Calculated properties

Crystal	Symmetry	Case	Method	Surface energy σ [J m⁻²]
NaTl-type LiZn	Fd-3m	(111) surface, 14.0 Å film	PET-OMAD-S (machine-learned potential)	0.7